{"compound": "AgMgGaSe3", "space_group": "C222_1", "system": "wavelength: 520", "method": "HSE06 with independent particles, at long wavelengths", "n(0) (HSE06, IPA)": 2.38, "HSE06 independent-particle birefringence in the long-wavelength limit": 0.051}
{"compound": "Ga2AlTe3", "space_group": "C2/m", "system": "wavelength: 405", "method": "HSE06 with independent particles, at long wavelengths", "n(0) (HSE06, IPA)": 2.81, "HSE06 independent-particle birefringence in the long-wavelength limit": 0.113}
{"compound": "MgB4", "space_group": "Pnma", "system": "wavelength: 638", "method": "HSE06 with independent particles, at long wavelengths", "n(0) (HSE06, IPA)": 3.09, "HSE06 independent-particle birefringence in the long-wavelength limit": 0.451}